The reaction O-Hf(MeCp)2(OMe)* + H2O + H2O → O-Hf(MeCp)2(OH)* + MeOH + H2O (co-reactant's ligand exchange; following O-H* + Hf(MeCp)2Me(OMe) → O-Hf(MeCp)2(OMe)* + CH4; the grafted Hf is bonded to one O of the surface) on α-cristobalite SiO2(101) with 4.9 single silanols per nm² (1.63 nm² cell) was studied in RPBE//r2SCAN+rVV10 (remark: r2SCAN+rVV10 missed its lab check on barriers; a higher saddle may lie on the way), where its surface reaction barrier from the adsorbed reactant, E_act equals 0.98 eV, its apparent barrier referenced to separated reactants equals 0.45 eV, its barrier for the back reaction of the adsorbed products equals 0.27 eV and its overall kinetic barrier for reaction and desorption (largest cumulative climb between any state and a later one) equals 0.98 eV.
The reaction In(CH3)3(g) + NH2* → NH(In(CH3)2)* + CH4(g) (exchange with a surface group; the two bonds swap partners) at a surface Al atom on otherwise clean AlN(10-10) (a neighbouring N bears H, 1.23 nm² cell) was studied in r2SCAN+rVV10 (remark: not checked against measurements; other bonds change too; the reference surface relaxed to a lower form; the surface rearranged as it relaxed), where its barrier for the back reaction of the adsorbed products equals 1.27 eV.
Ni_Mo in free-standing monolayer 2H-MoTe2 was studied in HSE06 hybrid DFT (remark: a hybrid suits the metal reservoir poorly; a lower bound, as the guest's own compounds aren't counted; not checked against measurements), where its formation energy of the neutral defect under Mo-rich conditions, with μ_Ni referenced to fcc Ni equals 2.30 eV and its formation energy of the neutral defect under Te-rich conditions, with μ_Ni referenced to fcc Ni equals 1.30 eV.
Within r2SCAN ΔSCF on r2SCAN+rVV10 geometries, a C atom (bonded to H and 2 N; one of 3 alike) of gaseous tris(N,N'-diisopropylformamidinato)indium (In(iPr-fmd)3) (gas phase, single molecule) (remark: its lab check passed, but lacked some of these elements) is found to have a C 1s CEBE (vs. vacuum, calibrated to one measured line) of 291.28 eV, a C 1s CLS relative to C coordinated to 4 H in an isolated CH4 molecule of 0.44 eV, an initial-state contribution to the carbon 1s chemical shift from carbon with 4 bonded hydrogen neighbours in CH4 vapour of 2.00 eV and a C 1s core-level shift minus its initial-state part, relative to C bonded to 4 H in gas-phase CH4 of -1.56 eV.
Within r2SCAN+rVV10, the reaction O-H* + Hf(MeCp)2Me(OMe) → O-Hf(MeCp)2Me* + MeOH (Hf(MeCp)2Me(OMe) = methoxo(methyl)bis(methylcyclopentadienyl)hafnium) on a-TiO2 with a surface OH coverage of 4.1 per nm² (supercell area of 1.46 nm²) (remark: this method missed its lab check on barriers; one patch of a glass that a learned potential made) is found to have an ETS − EIS, with the adsorbed state as initial state (IS) of 0.57 eV and a transition-state energy referenced to the reactants at infinite separation of -1.06 eV.
A Ga atom (bonded to 4 O; 2.69 Å from the defect) at interstitial H (charge +1; as a hydroxyl; nearest metals In at 2.6 Å, Ga at 2.7 Å, Zn at 2.7 Å, Zn at 2.8 Å and Ga at 3.0 Å) in am-InGaZnO4 was studied in LAK on r2SCAN geometries (remark: such values missed their lab check; a learned potential made the glass), where its ⁷¹Ga quadrupole coupling C_Q (eQV_zz/h) equals 8.7 MHz.
Within r2SCAN meta-GGA, Y-doped polar orthorhombic Hf0.5Zr0.5O2 (Pca2₁) with Y on 6.25% of cation sites and charge-compensating vacancies on 1.56% of O sites ((001)-oriented film, ε = -1% (biaxial), one Hf15Zr15Y2O63 special quasirandom structure, monodomain, x1 along the long cell axis, x3 along P referenced to fluorite) (remark: not checked against measurements) is found to have a stiffness coefficient C11 of 394 GPa, a stiffness coefficient C22 of 392 GPa, a stiffness coefficient C33 of 400 GPa, a stiffness coefficient C23 of 137 GPa, a stiffness coefficient C13 of 123 GPa and a stiffness coefficient C12 of 167 GPa.
the H–V pair (neutral atoms, isolated) (lowest unrestricted SCF solution located) was studied in scalar-relativistic r2SCAN, where its ⟨S²⟩ value at R = 0.6 Å equals 6.00, its ⟨S²⟩ value at R = 0.7 Å equals 6.00, its ⟨S²⟩ value at R = 0.8 Å equals 6.00, its ⟨S²⟩ value at R = 0.9 Å equals 6.00, its ⟨S²⟩ value at R = 1 Å equals 6.01 and its ⟨S²⟩ value at R = 1.1 Å equals 6.01.
Within HSE06 hybrid DFT, Sb on Sr's site in cubic SrTiO3 (Pm-3m) (remark: this charge state isn't settled) is found to have a distance between Sb and its nearest neighbor O in the +3 charge state of 2.03 Å, a Sb off-site displacement, q = +3 of 0.67 Å, a distance between Sb and its nearest neighbor O in the +1 charge state of 2.09 Å and a Sb off-site displacement, q = +1 of 0.70 Å.
SiCl2N(C(CH3)(NCH(CH3)2))(CH(CH3)2) adsorbed on the (111) surface of NiSi terminated by both Ni and Si was studied in optB88-vdW//rev-vdW-DF2 (remark: the same calculation in rev-vdW-DF2 missed its lab check), where its ΔEf (references: CH4(g), NH3(g), SiH4(g), HCl(g), H2(g)) equals 2.30 eV.
Within RPBE, the FeB-type TiSi 95° (-1 -1 0)/(-1 0 1) asymmetric GB (remark: not checked against measurements; may depend on the cell's size) is found to have an excess energy of the grain boundary per unit area of 1.42 J m⁻².
*CH3CH2CH2 → *CH3CHCH2 + *H over Ru(0001) was studied in rev-vdW-DF2 (remark: this method missed its lab check), where its activation energy (Ea) relative to the adsorbed reactant state equals 0.12 eV.
Within scalar-relativistic r2SCAN, the Mo–Tl pair (neutral atoms, isolated) (projectile: Tl, target: Mo at rest, energy: lab frame, scattering: classical, potential: repulsive part, state: lowest found) (remark: not checked against measurements) is found to have a nuclear stopping cross section at 313 eV of 771 eV Å², a nuclear stopping cross section at 939 eV of 1470 eV Å², a nuclear stopping cross section at 3130 eV of 2820 eV Å² and a nuclear stopping cross section at 9390 eV of 4730 eV Å².
Within DFT-LDA, the perovskite modification of BiScO3 (unstressed R3c cell, pseudocubic setting a ≤ b ≤ c, monodomain, constant strain, 0 K) (remark: not checked against measurements; the cell is polar, so this may be a frozen ferroelectric's response) is found to have a static κ along the a axis of 40.0, a static εr along b of 40.1 and a zero-frequency relative permittivity for E ∥ c of 40.1.
Within HSE06 (partly with r2SCAN force constants) + T-matrix and Boltzmann transport, P_O in alpha-aluminium oxide (zero charge, 1 unpaired e⁻, directional avg.) (remark: the same calculation in r2SCAN missed its lab check; leaves out scattering by the defect's spin or reorientation) is found to have a phononic thermal conductivity at room temperature with 1 × 10¹⁷ defects per cubic centimeter of 37.3 W/mK, a lattice thermal conductivity at room temperature for a defect concentration of 1 × 10¹⁸ cm⁻³ of 37.2 W/mK, a 300 K lattice thermal conductivity at a defect density of 1E19 cm-3 of 35.9 W/mK, a κ_latt(300 K) at a defect concentration of 1×10²⁰ cm⁻³ of 28.2 W/mK and a 300 K lattice thermal conductivity at a defect density of 1E21 cm-3 of 14.4 W/mK.
polar orthorhombic (Pca21) Hf0.5Zr0.5O2 with Zn on 3.12% of the cation sites and compensating vacancies on 1.56% of the O sites (stress-free, one quasi-random Zr16Hf15ZnO63 cell, single domain, axis 1 the long one and 3 along the polarization as counted from fluorite) was studied in DFT (PBEsol) (remark: not checked against measurements), where its stiffness coefficient C11 equals 353 GPa, its stiffness coefficient C22 equals 369 GPa, its stiffness coefficient C33 equals 370 GPa, its stiffness coefficient C23 equals 125 GPa, its stiffness coefficient C13 equals 111 GPa and its stiffness coefficient C12 equals 138 GPa.
Within detailed balance with unit sticking on rev-vdW-DF2, SiBr(CH3)3* on Mo(110) (remark: this method missed its lab check on binding energies) is found to have a common logarithm of the desorption rate coefficient k_des in s⁻¹ at 200 °C of 7.8, a common logarithm of the desorption rate coefficient k_des in s⁻¹ at 300 °C of 9.2 and a common logarithm of the desorption rate coefficient k_des in s⁻¹ at 400 °C of 10.1.
Si0.5Ge0.5(100)-(2×1) with one H on each dimer atom, after exchanging 3.3 H per nm² for F (cell area 1.23 nm²) was studied in RPBE//r2SCAN+rVV10 (remark: one random arrangement of the alloy; r2SCAN+rVV10 missed its lab check on level shifts), where its change in the vacuum level from the unmodified surface, with potentials aligned deep in the slab equals 0.66 eV.
Within ωB97M-V//ωB97X-D3(BJ), gaseous Ta(NH2)3 (name: triamidotantalum) (remark: not checked against measurements) is found to have a vertical IE of 5.89 eV and an adiabatic ionization energy of 5.64 eV.
Within B2GP-PLYP-D3(BJ)//ωB97X-D3(BJ), the appearance of Br⁺ from gaseous ScBr2(NH2) under electron impact (co-products: ScBr(NH2) + 2 e⁻) (remark: not checked against measurements) is found to have an Eth (thermochemical, 0 K) of 16.42 eV.
the gas-phase dissociative ionization e⁻ + BF(OH) → B(OH) + F⁺ + 2 e⁻ was studied in ωB97M-V//ωB97X-D3(BJ) (remark: not checked against measurements), where its Eth (thermochemical, 0 K) equals 22.38 eV.
Cu_4 cluster on the clean MgO(100) surface (most stable structure located, not reacted with the substrate) was studied in rev-vdW-DF2 (remark: the same calculation in r2SCAN+rVV10 missed its lab check), where its binding energy per atom relative to isolated adatoms (positive = bound) equals 1.06 eV, its adatom detachment energy (one atom, final state an isolated adatom) equals 1.73 eV, its E_form per atom (vs. bulk metal) equals 1.49 eV, its per-atom atomization energy of the supported cluster, to free atoms and the bare surface equals 2.11 eV and its energy required to break up into separate 2- and 2-atom clusters on the surface equals 1.05 eV.
An O atom (bonded to C; O-C 1.14 Å; one of 2 alike) of intact adsorbed dicobalt hexacarbonyl tert-butylacetylene on clean Rh(111) surface (areal coverage of 1.01 per square nanometer) was studied in RPBE ΔSCF on r2SCAN+rVV10 geometries (remark: its lab check passed, but had no case like this; at best metastable, as a reacted form is lower), where its oxygen 1s electron binding energy below the Fermi level after calibration against a single experimental peak equals 532.65 eV.
MgO:Be (rock salt, 1 Be_Mg in 16 f.u.) ((001) film at -2% biaxial strain, space group Cm, pseudocubic axes a ≤ b, single domain at 0 K and fixed strain) was studied in r2SCAN+rVV10 with PBEsol's Born charges and ε∞ (remark: this method missed its lab check; r2SCAN+rVV10 misses the rise in permittivity seen in real (Be,Mg)O films), where its smallest principal component of the static permittivity tensor equals 8.64, its middle principal value of the diagonalised static permittivity tensor equals 9.40 and its static relative permittivity εr (maximum principal value) equals 11.9.
Within transition-state theory on optB88-vdW//r2SCAN+rVV10, the reaction HfCl4 → HfCl4* (between the inhibitors) at a full inhibitor layer of aniline (bound by aniline + OH* → C6H6N* + H2O; 3.6 per nm²) on wurtzite CoO(0001) with 5.7 bridging OH per nm² (a model of cobalt's native oxide) (1.40 nm² cell, gas at 10 Pa) (remark: not checked against measurements; a lower path may exist; from a constrained structure, not a true saddle; the top may be a constrained point on the way into the layer; this method nearly closes the oxide's gap; with estimated vibrations) is found to have a log10[k(250 °C)/s⁻¹] for the adsorbed precursor state reacting of -4.5.
Within r2SCAN ΔSCF on r2SCAN+rVV10 geometries, an Al atom (in C2H6Al; bonded to 2 C, and to 4 W of the surface) of reacted AlMe2Cl (split into C2H6Al (on W) and Cl (on W)) on clean W(110) surface (areal coverage of 0.88 per square nanometer) (remark: not checked against measurements; other products may be lower) is found to have a vacuum-referenced Al 2p3/2 BE shift (adsorbate-free substrate's work function added) from the vapor-phase Me2AlCl value for Al with bonds to 2 C and Cl of -3.30 eV, an initial-state part of the Al 2p3/2 shift (relative to Al bonded to 2 C and Cl in gaseous AlMe2Cl, after adding the adsorbate-free surface's work function) of -0.02 eV and a final-state (screening) part of the Al 2p3/2 shift (relative to Al bonded to 2 C and Cl in gaseous AlMe2Cl, after adding the adsorbate-free surface's work function) of -3.28 eV.
Within scalar-relativistic CCSD(T), the H–Xe pair (neutral atoms, isolated) (CM-frame energies, classical scattering off the repulsive wall of the lowest electronic state found) (remark: not checked against measurements) is found to have a cross section for momentum transfer at an energy of 100 eV of 1.33 Å², a cross section for momentum transfer at an energy of 300 eV of 0.596 Å², a cross section for momentum transfer at an energy of 1000 eV of 0.216 Å² and a cross section for momentum transfer at an energy of 3000 eV of 0.0698 Å².
Within r2SCAN+rVV10//rev-vdW-DF2, Al(iPr-amd)(CH3) adsorbed on Cu(111) (iPr-amd: N,N'-diisopropylacetamidinate) (remark: the same calculation in rev-vdW-DF2 missed its lab check) is found to have a formation energy taking Al(s), CH4(g), NH3(g) and H2(g) as the reference states of 5.48 eV.
Dissolved Ru in WC (P-6m2) (rich limits set by the pure elements or spontaneous vacancies, ignoring other compounds) was studied in PBEsol on r2SCAN geometries (remark: the same calculation in r2SCAN missed its lab check), where its Q (V_W mechanism, equilibrium, W-rich, from the most stable site) equals 10.68 eV and its activation energy for W-vacancy-mediated diffusion at equilibrium under C-rich conditions, referenced to the most stable site equals 10.19 eV.
interstitial F in non-crystalline Ga-Zn oxide of metal ratio Ga:Zn = 1:2 (fluoride site in the -1 state, F bound to 3 Zn (2.03, 2.04, 2.20 Å), EF at the CB edge, vs. ½F2) was studied in HISS (remark: a learned potential made the glass; not checked against measurements; one site in one model), where its formation energy at charge -1 equals -4.45 eV.
Within r2SCAN meta-GGA, the Σ5 (310)[001] symmetric tilt grain boundary in C11b WSi2 (remark: not checked against measurements) is found to have a work of separation of 3.86 J m⁻².
F_ad on the Co/Si-terminated (100) facet of CoSi was studied in r2SCAN+rVV10//rev-vdW-DF2 (remark: the same calculation in rev-vdW-DF2 missed its lab check on binding energies; the slab's lower magnetic state isn't used), where its harmonic-oscillator adsorption free energy at 10 Pa, 200 °C equals -3.93 eV, its harmonic-oscillator adsorption free energy at 10 Pa, 300 °C equals -3.72 eV and its harmonic-oscillator adsorption free energy at 10 Pa, 400 °C equals -3.52 eV.